Computed values

Crystal	System	Method	Remark	Se 3d5/2 core-level shift with respect to Se bound to 2 H atoms in gaseous H2Se [eV]	Initial-state Se 3d5/2 chemical shift referenced to Se bonded to 2 H atoms in the free H2Se molecule [eV]	Final-state term of ΔBE(Se 3d5/2) vs. gas-phase H2Se (reference Se bonded to 2 H) [eV]
amorphous HfO2 bearing 6.7 OH groups per square nanometer	Se atom (bonded to 2 H, and to Hf of the surface) of intact adsorbed H2Se, adsorbed at an areal density of 0.84/nm²	r²SCAN ΔSCF on r²SCAN+rVV10 geometries	not checked against measurements; one small patch, and a learned potential made the glass	-1.46	0.28	-1.74